DFT results

the study of a defect in DD-RSH-CAM (with r2SCAN's lattice and size correction) gives interstitial H in wurtzite BeTe in P63mc a donor level below the CBM (DD-RSH-CAM) of 2.34 eV, a defect acceptor ionization energy E$_A$ − E$_V$ from DD-RSH-CAM of 0.81 eV, a DD-RSH-CAM depth of the defect's deepest level from the nearer band edge of 0.81 eV and a DD-RSH-CAM formation energy of H_i⁺ at the VBM referenced to H$_2$ gas of 1.58 eV.
the study of a defect in DD-RSH-CAM (with r2SCAN+rVV10's lattice and size correction) gives C at the N position (C$_{N}$) in BN in P6$_3$mc a donor level below the CBM (DD-RSH-CAM) of 7.00 eV, a defect acceptor ionization energy E$_A$ − E$_V$ from DD-RSH-CAM of 1.40 eV and a DD-RSH-CAM depth of the defect's deepest level from the nearer band edge of 1.40 eV.
the study of a defect in DD-RSH-CAM (with r2SCAN+rVV10's lattice and size correction) predicts that a Te-site vacancy (V$_{Te}$) in chalcopyrite AgAlTe$_2$ has a donor level below the CBM (DD-RSH-CAM) of 1.94 eV, a defect acceptor ionization energy E$_A$ − E$_V$ from DD-RSH-CAM of 1.39 eV and a distance of the deepest anion-vacancy transition level from the closest band edge in DD-RSH-CAM of 1.18 eV.
the study of a defect in DD-RSH-CAM (with r2SCAN's lattice and size correction) gives Te at the I position (Te$_{I}$) in LiCuI$_2$ in I$\bar{4}$2d a donor level below the CBM (DD-RSH-CAM) of 4.09 eV, a defect acceptor ionization energy E$_A$ − E$_V$ from DD-RSH-CAM of 2.04 eV and a DD-RSH-CAM depth of the defect's deepest level from the nearer band edge of 2.04 eV.